formula, system, functional, remark, result
one vanadium atom on an unsupported 1H-WS2 monolayer with two neighbouring columns of sulfur removed, -, rev-vdW-DF2 on r²SCAN+rVV10 geometries, the same calculation in r2SCAN+rVV10 missed its lab check, "ETS (through-sheet penetration, free atom = 0) -2.67 eV; energy relative to an adatom on the pristine sheet at the transition state for passing through -0.46 eV"
one H atom on free-standing graphene with a divacancy whose 4 rim atoms are replaced by N and O in turn, -, r²SCAN+rVV10, "not checked against measurements; roughly relaxed, and needn't be a minimum or a saddle", "energy with respect to the isolated atom, constrained at the neck of the widest channel -1.95 eV"
"one H atom on free-standing monolayer 1H-MoS2 with two S vacancies, one in each face and as close as they can be", -, rev-vdW-DF2 on r²SCAN+rVV10 geometries, "r2SCAN+rVV10 missed the one such barrier measured; partly strain, at r2SCAN+rVV10's lattice constant", "relative energy ΔE at the permeation TS (vs. free atom) -2.41 eV; energy at the through-sheet transition state with respect to half a H2 molecule 0.01 eV; transition-state energy for passing through, relative to an adatom on the pristine sheet -1.63 eV"
"one B atom on free-standing monolayer h-BN with a 21.8° tilt boundary of pentagons and heptagons, with B-B bonds", "the relaxed defect's faces differ, one named the top side", r²SCAN+rVV10, "r2SCAN+rVV10 missed the one such barrier measured; bonds of the sheet break open; the top is no saddle, but the path's highest minimum; changing places with one of the sheet's atoms may be far easier", "relative energy ΔE at the permeation TS (vs. free atom) -2.14 eV; transition-state energy for passing through, relative to an adatom on the pristine sheet -1.51 eV"
one O atom on isolated graphene with one C6 ring removed and the dangling bonds of its 6 rim carbons each saturated by one F, -, HSE06-D3(BJ) on r²SCAN+rVV10 geometries, "r2SCAN+rVV10 missed the one such barrier measured; partly strain, at r2SCAN+rVV10's lattice constant", "relative energy ΔE at the permeation TS (vs. free atom) -1.11 eV; energy at the through-sheet transition state with respect to half an O2 molecule 1.57 eV; transition-state energy for passing through, relative to an adatom on the pristine sheet 0.49 eV"
single Br atom with free-standing graphene containing a 21.8° tilt boundary of 5- and 7-membered rings, -, rev-vdW-DF2 on r²SCAN+rVV10 geometries, "r2SCAN+rVV10 missed the one such barrier measured; bonds of the sheet break open; partly strain, at r2SCAN+rVV10's lattice constant", "relative energy ΔE at the permeation TS (vs. free atom) 9.18 eV; energy at the through-sheet transition state with respect to half a Br2 molecule 10.42 eV; transition-state energy for passing through, relative to an adatom on the pristine sheet 10.04 eV"
single Cs atom on freestanding 1T-HfS2 monolayer with one S vacancy in the top S layer, -, HSE06+rVV10 on r²SCAN+rVV10 geometries, the same calculation in r2SCAN+rVV10 missed its lab check; may not be converged, "ETS (through-sheet penetration, free atom = 0) 3.21 eV; energy relative to an adatom on the pristine sheet at the transition state for passing through 6.10 eV"
"lone Ca adatom on a suspended 1H-MoS2 sheet, one layer thick, with a 21.8° tilt boundary of pentagons and heptagons with Mo-Mo bonds", -, r²SCAN+rVV10, this method missed its lab check; the saddle is unconfirmed, "ETS (through-sheet penetration, free atom = 0) 0.42 eV; ETS for penetration vs. bulk Ca 2.66 eV; energy relative to an adatom on the pristine sheet at the transition state for passing through 2.18 eV"
Ca adatom on a free-standing InSe monolayer containing a single top-layer Se vacancy, -, HSE06+rVV10 on r²SCAN+rVV10 geometries, the same calculation in r2SCAN+rVV10 missed its lab check, "ETS (through-sheet penetration, free atom = 0) -1.43 eV; energy relative to an adatom on the pristine sheet at the transition state for passing through -0.31 eV"
single V atom on free-standing ML 1T-TiS2 with a top-bottom S vacancy pair at the shortest possible separation, -, r²SCAN+rVV10, this method missed its lab check; the empty opening is metastable, "ETS (through-sheet penetration, free atom = 0) -3.12 eV; ETS for penetration vs. bulk V 1.79 eV; energy relative to an adatom on the pristine sheet at the transition state for passing through 1.58 eV"
single Cs atom on freestanding 1T-ZrS2 monolayer with one S vacancy in the top S layer, -, HSE06+rVV10 on r²SCAN+rVV10 geometries, the same calculation in r2SCAN+rVV10 missed its lab check, "ETS (through-sheet penetration, free atom = 0) 2.17 eV; energy relative to an adatom on the pristine sheet at the transition state for passing through 5.24 eV"
one Ga atom on free-standing monolayer 1H-MoTe2 with one Mo vacancy, -, r²SCAN+rVV10, "this method missed its lab check; the highest hop lies on one face, not in the crossing", "ETS (through-sheet penetration, free atom = 0) -1.95 eV; ETS for penetration vs. bulk Ga 1.08 eV; energy relative to an adatom on the pristine sheet at the transition state for passing through -0.57 eV"